Calculated properties

crystal	space group	functional	worst-axis ρ0λ [×10⁻¹⁶ Ω m²]
La6PtAg	I4/mmm	DFT (r2SCAN)	69.3